According to DFT-r2SCAN, NaFeSn2O6 in C2/c (-0.8% biaxial strain in the (001) plane) (remark: not the ground state) has a maximum spin magnetic moment on a single atom of 4.121 μB, an E(ε) − E(0) of 0.602 meV/atom and a mean in-plane normal stress in the tension-positive convention of -0.809 GPa.